{"formula": "La₂Rh₄FeP₃", "sg": "P4̄m2", "xc": "DFT-PBEsol", "elastic constant C13 [GPa]": 133.8, "elastic constant C33 [GPa]": 263.6, "elastic constant C44 [GPa]": 83.62, "max. atomic spin moment ms [Bohr magnetons]": 2.611, "Voigt-Reuss-Hill Poisson ratio ν_VRH": 0.313, "polycrystalline P-wave velocity [km/s]": 5.627}
{"formula": "K₄Au₂PBi", "sg": "Amm2", "case": "-2% uniaxial strain along [100]", "xc": "PET-OMAD-S (machine-learned potential)", "volume per atom [Å³ per atom]": 31}
{"formula": "HfIrSi₅", "sg": "P4/mmm", "xc": "DFT-PBEsol", "mean density of states in a window of roughly ±0.2 eV centred on EF [states/eV per atom]": 0.572}
{"formula": "Hg₃Zn₃SSe₅", "sg": "P3m1", "xc": "DFT-r2SCAN", "remark": "doubtful: so small a gap may close between the k-points", "computed band gap [eV]": 0.0}
{"formula": "Ti₂PtSiGe", "sg": "Cmmm", "xc": "DFT-HSE06", "remark": "doubtful: the average over energy may be far from the value at the Fermi level itself, and can even change the other way", "mean density of states in a window of roughly ±0.4 eV centred on EF [states/eV per atom]": 0.410}
{"formula": "Cs₃RbRhO₄", "sg": "Cm", "case": "+3.6% shear strain between [010] and [100]", "xc": "mBEEF", "net magnetization [μ_B/atom]": 0.3}
{"formula": "C15H15N3O2", "sg": "P-1", "case": "at 4 GPa", "xc": "HSE06+D3(BJ)", "computed band gap [eV]": 1.7}
{"formula": "Mg₂Be₂Zn₃S₇", "sg": "Cm", "xc": "DFT-HSE06", "computed band gap [eV]": 4.2}